Calculated properties

In2AlPAs2 (Pm) by DFT-PBEsol → reciprocal of the direction-averaged inverse hole effective mass 0.094 mₑ, median of the energy distribution of optical transitions 3.752 eV
C4H12Si (Pnma), at a pressure of 4 GPa by r2SCAN+D4 → reciprocal of the direction-averaged inverse hole effective mass 1.457 mₑ
Y2CrAlO6 (P4/mmm) by r2SCAN+rVV10 (remark: not the ground state) → reciprocal of the direction-averaged inverse hole effective mass 1.545 mₑ, highest spin moment of any atom 2.391 μ_B
Cs2AuH5 (I4mm), -2% biaxial strain parallel to (001) by optB88-vdW → reciprocal of the direction-averaged inverse hole effective mass 1.077 mₑ, strain energy 1.134 meV/atom, mean in-plane stress (negative in compression) -0.420 GPa
SbP3Se6 (P21/m) by rev-vdW-DF2 (remark: doubtful: the gap is so narrow that the bands may be inverted) → reciprocal of the direction-averaged inverse hole effective mass 0.486 mₑ
ordered PbS0.75Te0.25 (C2/m) by DFT-r2SCAN (remark: doubtful) → reciprocal of the direction-averaged inverse hole effective mass 0.152 mₑ
BiCrBr6 (C2) by LDA (VWN) → reciprocal of the direction-averaged inverse hole effective mass 2.517 mₑ, highest spin moment of any atom 2.800 μ_B
CSe2 (R-3c), at a pressure of 1 GPa by DFT-r2SCAN → reciprocal of the direction-averaged inverse hole effective mass 1.494 mₑ, median of the energy distribution of optical transitions 3.683 eV
Cd2InSbO6 (R3), +2.25% uniaxial strain along [0001], other dimensions held by DFT-r2SCAN → reciprocal of the direction-averaged inverse hole effective mass 2.248 mₑ, strain energy 3.425 meV/atom, σ_uniaxial (tensile > 0) 4.260 GPa
H4Hg2N2BrCl (Pmm2), -1.2% biaxial strain parallel to (001) by DFT-PBEsol (remark: doubtful) → reciprocal of the direction-averaged inverse hole effective mass 0.769 mₑ
AgH4C2N3Se2 (P21/c) by HSE06+D3(BJ) (remark: doubtful) → reciprocal of the direction-averaged inverse hole effective mass 1.104 mₑ
Cs4K2SbP (P-6m2) by SCAN (remark: doubtful) → reciprocal of the direction-averaged inverse hole effective mass 1.501 mₑ